* orthorhombic Ge1 N4 Sn1 Zn2 in Pmn2₁, No. 31: HSE calculated band gap 1.94 eV
* tetragonal Cl1 Te1 Y1 in P4/nmm, No. 129: r²SCAN+rVV10 mean atomic volume 25.2 A^3/atom
* monoclinic Ca1 Ge1 Lu1 Pd6 in P2₁/m, No. 11: r²SCAN net spin moment 0.00 μB per atom
* He2MoS2 in P3m1: HSE calculated minimum direct band gap 2.16 eV